Calculations on CdInBiTe (space group R3m) with r2SCAN yield a density of 6.326 g/cm³, a mean distance to the nearest neighbour of 2.881 Å, a lattice constant a of 4.713 Å, a lattice constant c of 23.09 Å and a mean distance from the Bi site to its 4 nearest neighbours of 2.889 Å.

With HSE06, we obtain for Sr4NiPtZn2N2 (space group I4/mmm, tetragonal) a bulk modulus of 60 GPa.

Calculations on zinc-blende CdS (space group F-43m) (+4.5% shear strain between [110] and [001]) with r2SCAN0 yield a calculated smallest direct gap of 2.933 eV. In the lab, unstrained CdS (zincblende, F-43m) shows a band gap of 2.4 eV (300 K, direct).

Calculations on Pt3SO5 (space group R3, rhombohedral) with RPA@r2SCAN yield a formation energy of -0.4 eV per atom.